Compound & Space group & System & Theory & Remark & Result \\
\hline
(001) C11b molybdenum disilicide surface & - & 3.9 Å thick film & GGA-PBE & - & mean distance to the nearest neighbour 2.493 Å; distance between the film's outermost nuclei 2.448 Å; shortest distance between two atoms 2.448 Å \\
indium aluminum gallium arsenide (InAl$_4$GaAs$_6$) & P3m1, #156 & - & LDA & doubtful: it includes the strain energy of another functional's geometry & energy of mixing from InGa5As6 and InAl5As6 in the P3m1 structure 0.512 meV/atom \\